With PET-MAD corrected by r²SCAN, by classical dynamics, we obtain for AcInO3 in #62 (element: O, temperature: 1200, vacancies: 2) a log10 of O's tracer diffusion coefficient (or its upper limit) at 1200 K with 2% of its sites empty, in dynamics under a potential corrected by DFT of -6.91 cm²/s and a log ionic conductivity of O (or its upper limit) at 1200 K with 2% of its sites empty of -1.33 log₁₀ of S/cm.

Calculations on Ba4Bi3ReO12 in R3c (element: O, temperature: 1200, vacancies: 2) with PET-MAD corrected by r²SCAN, by classical dynamics yield a log10 of O's tracer diffusion coefficient (or its upper limit) at 1200 K with 2% of its sites empty, in dynamics under a potential corrected by DFT of -5.52 cm²/s, a log ionic conductivity of O (or its upper limit) at 1200 K with 2% of its sites empty of -0.15 log₁₀ of S/cm and an activation energy of O's diffusion with 2% of its sites empty, in dynamics under a potential corrected by DFT of 0.46 eV.